Q: What does r²SCAN with semicore states give for an In atom (bonded to 6 O at 2.10 to 2.29 Å) in amorphous In-Ga-Zn oxide (In:Ga:Zn = 2:2:1) (defect-free, quenched sample 3) (remark: such values missed their lab check, which had only other elements; a learned potential made the glass; the sign means little, as η is near 1)?
A: The ¹¹⁵In nuclear quadrupole coupling constant (C_Q) is 161 MHz.

Q: What does scalar-relativistic r²SCAN give for a free pair of neutral silver and lead atoms (interaction energy as a fraction of the bare internuclear repulsion, lowest state identified) (remark: not checked against measurements)?
A: The screening function φ(0.9 Å) is 0.00835, the screening function φ(1 Å) is 0.00590 and the screening function φ(1.1 Å) is 0.00422.

Q: What does optB88-vdW//rev-vdW-DF2 give for the surface reaction CH2CHCH(ads) + O(ads) → CH2CCH(ads) + OH(ads) on Cu(111) (remark: not checked against measurements)?
A: The reaction energy at infinite separation of the adsorbed species is -0.16 eV.

Q: What does PBEsol on HSE06 geometries give for a Mo interstitial defect in diamond cubic elemental silicon [Fd-3m, No. 227] (charge +1, spin 1/2, about C3v symmetry, nucleus: Si with 4 Si at 2.34 to 2.39 Å and 1 Mo at 2.49 Å, 2.49 Å from the atom with the most spin) (remark: sensitive to the k-mesh)?
A: The Voronoi spin population of the atom is 0.016 electrons.

Q: What does B3LYP-D4/C-PCM with no outer waters give for [CuBr(H2O)3] dissolved in water (distorted tetrahedral, singlet)?
A: The bond length r(O-H) at the H bearing the most positive charge is 0.970 Å, the vibrational zero-point energy is 185.7 kJ/mol and the coordination number of Cu is 4.

Q: What does r²SCAN+rVV10//rev-vdW-DF2 give for the elementary step CH3C(C)C(C)CH3* + * → CH3C(C)C(C)CH2* + H* on Ru(10-11) (remark: not checked against measurements)?
A: The reaction energy at infinite separation of the adsorbed species is 0.02 eV.

Q: What does HSE06 (relaxed in HSE06) give for O interstitial in amorphous Ga-Zn-O (Ga:Zn = 5:1) (at a site where it rests at charge 0 as a peroxide ion, with O bonded to Ga at 1.89 Å, and O bonded to Ga at 1.93 Å, Ga at 1.96 Å) (remark: a learned potential made the glass; not checked against measurements, and a related check on crystals missed; one site in one model)?
A: The effective correlation energy U is -1.14 eV.

Task: estimate the ωB97X-D3(BJ) result for gaseous AlO2⁺ (singlet, rearranged, cation of: aluminium dioxide) (remark: a ground state's spin is unsure).
Answer: zero-point energy 0.154 eV

Q: What does harmonic transition-state theory on r²SCAN+rVV10//rev-vdW-DF2 give for the surface step CH2C(CH2)CCH(ads) → CH2C(CH)CCH(ads) + H(ads) on CsCl-structured RuSi(110) with mixed Ru/Si termination (remark: the same calculation in rev-vdW-DF2 missed its lab check on barriers)?
A: The base-10 logarithm of the forward reaction rate constant in s⁻¹ at 200 °C is 6.6, the base-10 logarithm of the forward reaction rate constant in s⁻¹ at 300 °C is 7.9, the base-10 logarithm of the forward reaction rate constant in s⁻¹ at 400 °C is 8.8 and the 300 °C reverse rate constant per site at unit coverages, log10(k/s⁻¹) is 8.8.

Q: What does r²SCAN+rVV10 give for a wurtzite Al0.67Sc0.33N(0001) thin-film capacitor with its top and bottom Al(111) electrodes shorted together (8 cation planes thick, ordered alloy with zigzag chains of the rarer cation, fcc Al strained to fit the film, abrupt single-domain model, with 1/3 N removed and 1/3 O added for each outermost cation at its top interface, polarized toward the top interface) (remark: not checked against measurements; an electrode reconstructed)?
A: The bulk-normalized out-of-plane polarization at the film's midplane is 98 %.

Q: What does harmonic transition-state theory on r²SCAN+rVV10//rev-vdW-DF2 give for SiI2N(CH3)2* → SiIN(CH3)2* + I* on the Si-terminated TaSi2(10-12) surface (remark: the same calculation in rev-vdW-DF2 missed its lab check on barriers)?
A: The base-10 logarithm of the forward reaction rate constant in s⁻¹ at 200 °C is 8.1, the base-10 logarithm of the forward reaction rate constant in s⁻¹ at 300 °C is 8.9 and the base-10 logarithm of the forward reaction rate constant in s⁻¹ at 400 °C is 9.5.

Q: What does HSE06 give for a pair made of C substituting for Al and a vacant Al site in α-aluminium oxide (charge 0, spin 1, about C1 symmetry, nucleus: Al with 6 O at 1.81 to 2.05 Å, 4.23 Å from the atom with the most spin) (remark: the ground state is unsure; the isotropic part lacks core polarization)?
A: The principal ²⁷Al hyperfine coupling of smallest magnitude is -9.80 MHz, the aluminum-27 A-tensor principal value ranked second by magnitude is -11.1 MHz and the largest-magnitude principal component of A(²⁷Al) is -11.3 MHz.